Calculated properties

| Compound | Symmetry | System | Functional | Remark | Result |
|---|---|---|---|---|---|
| Rb2NaInI4 | P2/m, No. 10 | S_I defect (next to 2 In, 1 Na and 3 Rb), 1 out of 16 | r2SCAN0 | - | computed largest gap near EF 2.307 eV; total magnetization of the cell 1 μB; largest local spin magnetic moment μ_spin 0.228 μB |
| ordered Hf0.5Ti0.5NiCuIn | P-4m2, No. 115 | Tl_In defect (site 1 of 2), 1 out of 8 | optPBE-vdW | doubtful: it includes the strain energy of another functional's geometry | substitutional energy 0.90 eV |
| SrY2Al9 | R-3m | neutral Al vacancy (site 1 of 3), 48-atom cell | r2SCAN+SOC | - | mean density of states in a window of roughly ±0.4 eV centred on EF 0.422 states/eV per atom |
| Mg6S5Se | C222, No. 21 | - | PET-OMAD-S (machine-learned potential) | - | V/N 23.1 Å^3/atom |
| CaHOAt | C2/m, No. 12 | - | r²SCAN | - | computed minimum direct band gap 3.375 eV |
| Na2CrF4 | P21/c, No. 14 | O_F defect (3-fold site), 1 out of 16 | N12 | - | total magnetization of the cell 15 μB; largest local spin magnetic moment μ_spin 3.644 μB |
| CuGa5O8 | F-43m, No. 216 | Cl_O defect (next to 4 Ga), 1 out of 16 | MGGAC | - | mean density of states in a window of roughly ±0.4 eV centred on EF 0.109 states/eV per atom; total magnetization of the cell 0.045 μB; largest local spin magnetic moment μ_spin 0.010 μB |
| Y2ZnIn(110) | P4/mmm, No. 123 | t_film = 10.1 Å | LDA | - | E_vac − EF 3.89 eV |
| Fr3TeSe | P3, No. 143 | neutral Va_Fr defect (site 2 of 2), periodic cell with 30 atoms | r²SCAN | doubtful | total magnetization of the cell 0.462 μB; largest local spin magnetic moment μ_spin 0.089 μB |
| UV2O6 | P-31m, No. 162 | neutral H_i defect, periodic cell with 27 atoms | HSE | doubtful | mean density of states in a window of roughly ±0.4 eV centred on EF 0.023 states/eV per atom; spin polarization ratio near the Fermi energy 100 % |
| ordered CdS0.6Se0.4(010) | Cm, No. 8 | t_film = 6.3 Å | GGA-PBEsol | - | E_vac − E_VBM 5.76 eV |
| Si2CGe | Pmm2, No. 25 | neutral Va_Si defect (site 5 of 6), periodic cell with 48 atoms | GGA-PBEsol | - | mean density of states in a window of roughly ±0.4 eV centred on EF 0.160 states/eV per atom |